DFT results

Ag2GeSe2S (space group Cmc21, #36) was studied in r2SCAN+rVV10, where its formation energy equals -0.22 eV/atom. Within r2SCAN, Hf2ZrN4 (space group Cmcm) is found to have a formation energy of -1.86 eV/atom. magnesium carbide (MgC2) (space group P42/mnm, #136) was studied in r2SCAN, where its formation energy equals 0.31 eV/atom. In the lab, it shows a formation enthalpy of 87.864 kJ/mol (298 K). Within r2SCAN+rVV10, AuPS4 (space group P-1) is found to have a formation energy of -0.18 eV/atom. Within r2SCAN, Sc3RhC4 (space group C2/m) is found to have a formation energy of -0.62 eV/atom. InAlSe2 (space group I4/mcm) was studied in r2SCAN+rVV10, where its formation energy equals -0.83 eV/atom. barium calcium indium phosphide (Ba2CaIn2P4) (space group C2/m, #12) was studied in r2SCAN+rVV10, where its formation energy equals -1.01 eV/atom. Within r2SCAN, Sr2Ir3O8 (space group C2/m) is found to have a formation energy of -1.61 eV/atom.